Computed values

* the reaction Hf(NH2)Br4* → Hf(NH)Br4* + H* on Hf/N-terminated HfN(100): harmonic transition-state theory on rev-vdW-DF2 (remark: this method missed its lab check on barriers) lg(k_fwd/s⁻¹) at 200 °C 0.0, lg(k_fwd/s⁻¹) at 300 °C 2.2, lg(k_fwd/s⁻¹) at 400 °C 3.8, lg(k_rev/s⁻¹) at 300 °C, site-normalised, unit coverages -1.2
* solid Sr(C14H23)2(thf) (C14H23 has SMILES CC(C)c1cc(C(C)C)c(C(C)C)[cH-]1), molecular crystal, space group C2/c, 2 formula units per primitive cell: PBE0-D4//rev-vdW-DF2 (remark: the same calculation in rev-vdW-DF2 missed its lab check on differences between like compounds; melting and decomposition are ignored; this method overstates metal-organics' vapor pressures, on average over tenfold) common logarithm of the equilibrium vapor pressure in Pa at 25 °C -5.7, common logarithm of the equilibrium vapor pressure in Pa at 200 °C 3.7, common logarithm of the equilibrium vapor pressure in Pa at 250 °C 5.2, common logarithm of the equilibrium vapor pressure in Pa at 300 °C 6.5, T_sub(P_vap = 1 Torr) 430 K
* hydroxylated α-Al2O3(0001), with 5.1 terminal OH and 5.1 bridging OH per nm², Br atom (bonded to Al of the surface; accepting an H bond from O) of reacted HBr (split into Br (on Al) and H (on O)), coverage 0.73 per nm²: r²SCAN ΔSCF on r²SCAN+rVV10 geometries (remark: not checked against measurements; other products may be lower) Br 3d5/2 core-level shift (CLS) from the line of Br bound to H in gas-phase HBr -2.70 eV, initial-state contribution to the Br 3d5/2 core-level shift relative to Br bonded to H in gas-phase HBr -0.80 eV, final-state term of ΔBE(Br 3d5/2) vs. gas-phase HBr (reference Br bonded to H) -1.90 eV
* the gas-phase dissociative electron attachment e⁻ + Ti(CH2Ph)Cl3 → Ti(CH2Ph)Cl2⁻ + Cl: r²SCAN-D4//ωB97X-D3(BJ) (remark: not checked against measurements) reaction threshold energy from thermochemistry at 0 K 2.74 eV
* (110) face of Si with one Si–H bond per top-layer atom, ordered monolayer of the alkene C6H12 (Si-H* + R-CH=CH2 → Si-CH2CH2R*, R = butyl): r²SCAN+rVV10 on rev-vdW-DF2 geometries (remark: not checked against measurements; a small difference, which magnifies errors) energy change per molecule added on taking the packing density from 3.19 to 4.79 per nm² (negative if energy is released) -1.9 eV
* wurtzite AlN, C replacing N complexed with C replacing N, net charge +1, electron spin 1/2, roughly Cs local symmetry: PBEsol on HSE06 geometries (remark: this charge is never the stable one) summed spin population Σρ(Al) 0.23 electrons, summed spin population Σρ(C) 0.60 electrons, summed spin population Σρ(N) 0.17 electrons
* layered hexagonal (held flat) GaN with Mg on 8.33% of the cation sites and Ti on 8.33% of the cation sites, clamped to the wurtzite phase's (0001) plane at +2% biaxial strain, one quasi-random Ga40Mg4Ti4N48 cell: r2SCAN (remark: not checked against measurements) cell parameter a 3.275 Å, c-axis length 4.782 Å
* bare Pt(111), O atom (in C3NiO3; bonded to C; O-C 1.13 Å) of the adsorbed product of the step Ni(CO)4 → Ni(CO)3* + CO*, coverage 0.94 per nm²: RPBE ΔSCF on r²SCAN+rVV10 geometries (remark: its lab check passed, but had no case like this; the program warned about the relaxation's electronic state; the product may have lower forms; a charge-transfer final state, so the main line may lie higher) BE(O 1s) relative to the Fermi edge with single-line experimental calibration 532.63 eV
* amorphous indium zinc oxide with an atomic In:Zn ratio of 5:1, In atom (bonded to 5 O; 2.91 Å from the defect) at interstitial H (charge -1; as H on metal; nearest metals In at 1.9 Å, In at 2.0 Å, In at 2.9 Å, In at 3.1 Å and In at 3.3 Å): HSE06 on r²SCAN geometries (remark: such values missed their lab check, which had only other elements; a learned potential made the glass; usually not the lowest form at this charge; includes a lasting rearrangement of the glass; the sign means little, as η is near 1) QCC C_Q for In-115 -186 MHz
* reactant complex of the gas-phase oxidative addition Ru(acac)2(CO) + CH3OH → RuH(CH3O)(acac)2(CO), singlet; acac: acetylacetonate: PBE0-D3(BJ)//ωB97X-D3(BJ) (remark: not checked against measurements) enthalpy relative to the separated reactants at 298 K -72.1 kJ mol⁻¹
* NiSi (Pnma), Ir on Si's site, rich limits set by the pure elements or spontaneous vacancies, ignoring other compounds: r2SCAN (remark: not checked against measurements) solution energy of Ir under Ni-rich conditions, relative to bulk Ir 1.16 eV, solution energy of Ir under Si-rich conditions, relative to bulk Ir 2.11 eV
* NH3-mediated Si–Ge bond hydrolysis in SiH(GeH3)(OH)–GeH3 (SiGe cluster model) in water, 1 M etchant, 3 more waters treated explicitly, associative channel: ωB97M-V/SMD//B3LYP-D4 (remark: this method missed its lab check) G(reactant complex) − G(separated reactants) at 25 °C 18.8 kJ mol⁻¹, activation free energy ΔG‡ from the isolated reactants to TS1 at 25 °C (H transfer with formation of the Si-O bond) 49.8 kJ mol⁻¹, Gibbs free energy of the first intermediate (adduct) relative to the separated reactants at 25 °C 42.5 kJ mol⁻¹, G_rel of intermediate 2 after bond scission and attachment of a new group to the center (25 °C, reference: separated reactants) 10.3 kJ mol⁻¹, Gibbs free energy of TS3 (H transfer) relative to the separated reactants at 25 °C 27.0 kJ mol⁻¹, ΔG(separated reactants → product complex) at 25 °C -64.1 kJ mol⁻¹
* HfO2 (Pca21), Ti on Hf's site next to interstitial H, in its lowest form at each charge: DD-r²SCAN (remark: the supercell may bias an open shell's anisotropy; not checked against measurements) change in formation energy per unit tensile biaxial strain in the (001) plane for charge state -2 with the Fermi level at the valence band maximum -12 meV/%, slope of defect formation energy vs. tensile strain, uniaxial stress along [100], charge -2, Fermi level at the valence band edge 60 meV/%
* amorphous gallium zinc oxide with an atomic Ga:Zn ratio of 5:1, Ga atom (bonded to 4 O; to 5 O without the defect; 1.69 Å from the defect) at an O vacancy with one H 4.0 Å away (charge +1; as H on metal; the missing O was bonded to 3 Ga; the metals nearest to the vacant site are Ga at 1.7 Å, Ga at 2.1 Å, Ga at 2.4 Å, Ga at 3.0 Å and Ga at 3.4 Å): HSE06 on r²SCAN geometries (remark: such values missed their lab check; a learned potential made the glass; includes a lasting rearrangement of the glass) ⁷¹Ga NMR quadrupolar coupling parameter C_Q 17.9 MHz
* the aqueous cleavage of the Si-O bond of Si(NH2)(OH)2-OSiH3 (a cluster model of silicon oxynitride) by H2PO4⁻, 3 further explicit waters, etchant at 1 mol/L, associative path: LC-ωPBE-D3(BJ)/SMD//B3LYP-D4 (remark: this method missed its lab check) G(reactant complex) − G(separated reactants) at 25 °C 10.3 kJ mol⁻¹, activation free energy ΔG‡ from the isolated reactants to TS1 at 25 °C (H transfer with formation of the Si-O bond) 25.0 kJ mol⁻¹, ΔG_IM relative to the sum of the isolated reactants (adduct intermediate, T = 25 °C) -38.5 kJ mol⁻¹, ΔG(TS2, Si–O cleavage + H transfer) vs. separated reactants at 25 °C 35.7 kJ mol⁻¹, ΔG(separated reactants → product complex) at 25 °C 23.6 kJ mol⁻¹
* amorphous In-Ga-Zn oxide (In:Ga:Zn = 3:2:1), O atom (bonded to 2 In and 1 Ga; 3.09 Å from the defect) at an O vacancy holding one H (charge -1; as H on metal; the missing O was bonded to 2 In and 2 Ga; nearest metals Ga at 1.7 Å, Ga at 1.9 Å, In at 2.9 Å, In at 3.4 Å and In at 3.4 Å): r2SCAN (remark: such values missed their lab check; a learned potential made the glass; it may ionize in a larger cell; metals trap two of the electrons, and in HSE06 such forms are almost never as stable as charge +1; includes a lasting rearrangement of the glass) ¹⁷O QCC (C_Q) 4.70 MHz, EFG asymmetry parameter η 0.49
* parallel-oriented InS-on-SnSe2 heterobilayer (GaSe-type InS), AbC-BccB, sites labeled bottom to top, uppercase for anions and lowercase for cations, strained to the same lattice parameter: rev-vdW-DF2 (remark: not checked against measurements) VBM energy with the top-side vacuum level set to zero -6.203 eV, E_CBM − E_vac (top side) -5.508 eV
* the gas-phase dissociative electron attachment e⁻ + As(SMe)3 → As(SMe)2⁻ + SMe: r²SCAN-D4//ωB97X-D3(BJ) (remark: not checked against measurements) reaction threshold energy from thermochemistry at 0 K 0.68 eV
* RuAl (Pm-3m, No. 221), interstitial I (I_i) diffusion, I on an Al site with the Al atom pushed out at rest, highest saddle for 3D diffusion, I coordinated by 4 Ru and 4 Al, host Ru displaced from lattice sites: r2SCAN vibrational quantum of I for the lower of two modes orthogonal to the reaction coordinate (rigid host) 23 meV, ħω of I (stiffer of two modes perpendicular to the path, fixed host) 26 meV
* zincblende CdS (F-43m, No. 216), Mn at an interstitial site, Δμ_i = 0 for all elements, relative to the elemental phases: r²SCAN with HSE06 band edges (remark: a lower state may be missing; not checked against measurements) formation energy for E_F in the middle of the band gap -0.65 eV, thermodynamically stable charge state at E_F = E_VBM + E_g/2 2 e
* N vacancy with added H near the interface of Si3N4 on the polar faces of GaN, N-face GaN(000-1)/Si3N4, interface no. 2, 6.0 Å on the GaN side: HSE06 (remark: one site in one model; this method missed its lab check) isotropic Ga-69 hyperfine coupling constant of the atom with the largest spin density, charge state +1 911.9 MHz
* transition state for diffusion of P into the TiN(100) surface, 1.4 P per nm², connecting the most stable surface site and the most stable site between 2.15 and 4.3 Å deep: rev-vdW-DF2 (remark: the saddle leads to a state with a displaced host atom) maximum host-atom displacement Δr_max 0.82 Å, host deformation energy 5.54 eV
* Si–C bond cleavage in the SiC or SiCO cluster model SiF3-CH2CH2SiH3 by HF2⁻ in aqueous solution, 1 M etchant, 3 more waters treated explicitly, associative channel: PBE0-D3(BJ)/SMD//B3LYP-D4 (remark: this method missed its lab check; the change with temperature is unreliable; B3LYP-D4 and ωB97M-V disagree, so the saddle may be misplaced) log₁₀(k_TST/s⁻¹) per bond (80 °C, [etchant] = 1 M) -5.9
* single W adatom on S-covered Cu(111) (θ_S = 0.25 ML): transition-state theory on r²SCAN+rVV10 (remark: not checked against measurements; the added element's arrangement is assumed; the prefactor is assumed, and may be tenfold off) Γ_hop per path in the easiest direction at 25 °C 2e-18 s⁻¹, Γ_hop per path in the easiest direction at 100 °C 3.4e-12 s⁻¹, Γ_hop per path in the easiest direction at 250 °C 4.6e-05 s⁻¹